{"formula": "Hf", "sg": "P6₃/mmc, no. 194", "case": "Sb impurity", "xc": "DFT (r2SCAN)", "remark": "this method missed its lab check on differences between solutes", "equilibrium E_a for diffusion via vacancies, from the ground-state site [eV]": 3.24}
{"formula": "Os", "sg": "P6₃/mmc, no. 194", "case": "Fe impurity", "xc": "optB86b-vdW on r2SCAN geometries", "remark": "the same calculation in r2SCAN missed its lab check on differences between solutes", "equilibrium E_a for diffusion via vacancies, from the ground-state site [eV]": 6.04}
{"formula": "Re", "sg": "P6₃/mmc, no. 194", "case": "Ga impurity", "xc": "optB86b-vdW on r2SCAN geometries", "remark": "the same calculation in r2SCAN missed its lab check on differences between solutes", "equilibrium E_a for diffusion via vacancies, from the ground-state site [eV]": 4.82}
{"formula": "Nb", "sg": "Im-3m, no. 229", "case": "Rh impurity", "xc": "PBEsol on r2SCAN geometries", "remark": "the same calculation in r2SCAN missed its lab check on differences between solutes", "equilibrium E_a for diffusion via vacancies, from the ground-state site [eV]": 4.25}